With transition-state theory on r2SCAN+rVV10 (no better than guessing on published processes), we obtain for the initial uptake of bis(ethylcyclopentadienyl)ruthenium after the inhibitor methanethiol (100 Pa; a layer with a one-molecule gap in each cell wherever it stays) on bare TiN(100) versus amorphous Si3N4 with 4.3 NH2 and 4.3 NH per nm² (precursor at 10 Pa) (remark: this method missed its lab check on sticking probabilities; first steps on ideal surfaces, not a film's selectivity; one patch of a glass that a learned potential made; the slab has a lower form; this approach missed its lab check on selectivity; uptake on Si3N4 is rough; uptake on TiN(100) is rough) a log10 of the uptake rate on TiN(100) over that on Si3N4 (150 °C) of -3.3, a log10 of the uptake rate on TiN(100) over that on Si3N4 (250 °C) of -2.6 and a log10 of the uptake rate on TiN(100) over that on Si3N4 (350 °C) of -2.1.